PBE run on Tl₂ClBr (#166) (remark: doubtful) finished: hole eff. mass (directional harmonic avg.) = 0.382 m_e
r2SCAN run on MgGeCSe (#25) (remark: doubtful) finished: hole eff. mass (directional harmonic avg.) = 0.591 m_e
r2SCAN run on Al₂In₄P₂As₃Sb (#1) finished: hole eff. mass (directional harmonic avg.) = 0.186 m_e, enthalpy of mixing ΔH_mix from the Cm end members Al₆P₂As₃Sb and In₆P₂As₃Sb = -3.579 meV/atom
PBE run on Zn3STe2 (I-4m2) finished: hole eff. mass (directional harmonic avg.) = 0.213 m_e, shear modulus (VRH average) = 25.04 GPa, Young's modulus E in the Hill approximation = 64.53 GPa, C11 = 91.65 GPa, C12 = 22.72 GPa